LAK run on monoclinic O12 Ru7 Si2 [C2/c] finished: mean density of states in a window of roughly ±0.4 eV centred on EF = 0.398 states/eV per atom
DFT (r2SCAN) run on triclinic C4 N5 S3 [P-1], under 3 GPa pressure finished: mean density of states in a window of roughly ±0.4 eV centred on EF = 0.153 states/eV per atom
DFT (r2SCAN) run on tetragonal Co2 Mn1 Ni9 [P4/mmm] finished: mean density of states in a window of roughly ±0.4 eV centred on EF = 0.888 states/eV per atom, electron spin polarization in an energy window around EF = -64.30 %, Voigt–Reuss–Hill shear modulus = 73.21 GPa, E_Hill = 196.2 GPa, stiffness matrix element C11 = 235.3 GPa, stiffness matrix element C12 = 209.9 GPa
DFT-PBEsol run on Ta3Nb5N8 [P-6m2], P-6m2 order with 6% unlike pairs finished: mean density of states in a window of roughly ±0.4 eV centred on EF = 0.129 states/eV per atom, relative energy E_rel (reference: P3m1 ordering) = 0.534 meV atom⁻¹
TPSS run on In4Al2N5P [P3m1] finished: mean density of states in a window of roughly ±0.4 eV centred on EF = 0.083 states/eV per atom
DFT (r2SCAN) run on tetragonal Ag1 C1 Mn1 Sc2 [P4/mmm] finished: mean density of states in a window of roughly ±0.4 eV centred on EF = 0.478 states/eV per atom, maximum site-projected spin moment = 3.367 μB
DFT (LDA) run on orthorhombic Ag1 Ba4 Ni1 O8 [Cmmm], under uniaxial strain of +2% in the [100] direction finished: mean density of states in a window of roughly ±0.4 eV centred on EF = 0.856 states/eV per atom, electron spin polarization in an energy window around EF = -19.16 %, maximum site-projected spin moment = 0.337 μB
rev-vdW-DF2 run on NbRu5CoAl5 [I-4m2], at 9 GPa finished: mean density of states in a window of roughly ±0.4 eV centred on EF = 0.549 states/eV per atom
rev-vdW-DF2 run on tetragonal Fe8 S4 Se3 Te1 [I4mm], under uniaxial strain of +1.2% in the [100] direction finished: mean density of states in a window of roughly ±0.4 eV centred on EF = 0.782 states/eV per atom, strain energy = 0.540 meV atom⁻¹, axial stress under uniaxial loading (tensile positive) = 0.992 GPa
hybrid DFT (HSE06) run on trigonal Hf1 Mo3 Se2 Te6 [P3m1], under uniaxial strain of +2.4% in the [0001] direction finished: mean density of states in a window of roughly ±0.4 eV centred on EF = 0.136 states/eV per atom
TM run on orthorhombic Al2 Co1 Cu2 Nb1 [Pmma], under uniaxial strain of -2% in the [010] direction finished: mean density of states in a window of roughly ±0.4 eV centred on EF = 0.555 states/eV per atom
DFT (LDA) run on tetragonal Al3 Cr1 [I4/mmm] finished: mean density of states in a window of roughly ±0.4 eV centred on EF = 0.490 states/eV per atom, maximum site-projected spin moment = 1.486 μB